DFT results

DFT-r2SCAN run on triclinic Ba7Ru8O32 [P1] finished: density = 4.58 g/cm³, energy above competing phases = 30 meV/atom, cohesive energy = 4.99 eV/atom, states at Fermi level = 0.28 per eV per atom
r2SCAN+rVV10 run on Na2CS3 [C2/c] finished: volume = 21 Å³ per atom
r2SCAN+rVV10 run on monoclinic Cs2SnSe2S [C2/m] finished: energy of formation = -1.1 eV per atom
DFT-r2SCAN run on orthorhombic La2NdCuAl2O9 [Imma] (remark: 4f moments left out) finished: largest atomic moment = 0.81 μB, magnetisation = 0.00 T, lead of parallel spins over the best other order = -165 meV per magnetic atom
r2SCAN+U run on monoclinic Sc7IrMo8O32 [P2] finished: energy of formation = -2.6 eV per atom
the study of a defect in DD-RSH-CAM (with r2SCAN+rVV10's lattice and size correction) run on monoclinic LiAs3O8 [C2/c], H at an interstitial site (H_i) finished: formation energy of interstitial H⁺ at the valence-band top, from H2 gas, by DD-RSH-CAM = -3.40 eV
DFT-r2SCAN run on β-ZnC2O4(100) slab finished: surface energy = 0.2 J/m²
DFT-PBEsol run on NaSr6O6F [P1], (12-1) surface finished: surface energy = 0.5 J/m²
DFT-r2SCAN run on tetragonal La3AsS2 [I4/mmm] finished: bulk modulus = 78 GPa
r2SCAN+U run on KNaCu2O4 [Pmmn] finished: mean surface energy of the equilibrium shape = 0.33 J/m², share of the equilibrium shape on its main form of face = 76 %, flatness of the equilibrium shape = 2.21, elongation of the equilibrium shape = 3.31, sphericity of the equilibrium shape = 0.64, formation energy of a 5 nm particle = -1.066 eV per atom
r2SCAN+rVV10 run on PaCl5 [C2/c] finished: density = 3.78 g/cm³, energy above competing phases = -189 meV/atom, cohesive energy = 4.40 eV/atom [experimental value: density 3.74 g/cm³ (monoclinic)]
r2SCAN+rVV10 run on rhombohedral ScSiSe3(0001) slab [R-3] finished: surface energy = 0.1 J/m²
DFT-r2SCAN run on rhombohedral Co2RhIr [R3m] finished: largest atomic moment = 2.10 μB, magnetisation = 0.00 T, size of the spin polarisation at Fermi level = 0.00 %, lead of parallel spins over the best other order = -28 meV per magnetic atom
DFT-r2SCAN run on rhombohedral Ti2Mo4CoAl(01-15) slab [R-3m] finished: surface energy = 2.6 J/m²
r2SCAN+rVV10 run on cubic Mg27Te16Se7S4 [F-43m] finished: calculated band gap = 2.5 eV
r2SCAN+rVV10 run on bromellite (BeO) finished: density = 3.04 g/cm³, cohesive energy = 6.39 eV/atom [experimental value: density 3.01 g/cm³ (α), cohesive energy 6.07 eV per atom]
DFT-r2SCAN run on rhombohedral AlCr2VO6 [R3] finished: density = 4.88 g/cm³
DFT-r2SCAN run on orthorhombic La3Ni6Zn5 [Immm] finished: bulk modulus = 92 GPa
DFT-r2SCAN run on hexagonal HfNi3(10-10) slab [P63/mmc], ISPIN = 1 finished: surface energy = 2.5 J/m²
DFT-r2SCAN run on monoclinic Sc3Zr7W2N12 [C2/m] finished: volume = 12 Å³ per atom
DFT-PBEsol run on L10 TiIr finished: net moment = 0.0 μB per atom
r2SCAN+rVV10 run on rhombohedral Cd2RuCl6(0001) slab [R-3] finished: ionization potential = 5.8 eV
r2SCAN+rVV10 run on trigonal RbLa2PS2 [P-3m1] finished: volume = 29 Å³ per atom
DFT-r2SCAN run on tetragonal TaPd2Cu [I4/mmm] finished: energy of formation = -0.3 eV per atom